Computed values

Compound & Case & Functional & Remark & Result \\
\hline
Ir(111) surface with a 1/4 ML (2×2) oxygen overlayer in fcc hollow sites & Si atom (in C4H11NSi; bonded to H and N, and to O and Ir of the surface) of reacted SiH3(NEt2) (split into C4H11NSi (on Ir and O), OH (with O from the slab, with no bond to the surface) and H (on Ir)), adsorbed at a surface density of 0.98 × 10¹⁴ per cm² & r2SCAN+rVV10 & other products may be lower & interatomic distance between bonded Si and H atoms 1.48 angstrom; interatomic distance between bonded Si and N atoms 1.86 angstrom; adsorbate–surface Si–O bond length 1.65 angstrom; adsorbate–surface Si–Ir bond length 2.32 angstrom; vertical position with respect to the top non-H surface atom prior to adsorption 1.1 angstrom \\
Si(111) surface with each outermost Si atom capped by one H atom & surface Si atom (bonded to H and 3 Si, and to B of the adsorbate; level with the adsorbate-free surface's top heavy atom) beside intact adsorbed BH3, adsorbed at a surface density of 0.87 × 10¹⁴ per cm² & r2SCAN+rVV10 & - & interatomic distance between bonded Si and H atoms 1.66 angstrom; Si-Si bond length (min) 2.35 angstrom; longest Si–Si bond length 2.37 angstrom; silicon–boron bond distance to the adsorbate 2.22 angstrom \\